Computed values

Task: estimate the SCAN result for the (10-10) face of HfTi2N3 [P-3m1] (d_slab = 10.6 Å).
Answer: work function 4.12 eV

Task: estimate the PBE result for the (11-20) surface of W6Mo [R-3] (17.9 Å film).
Answer: work function 4.44 eV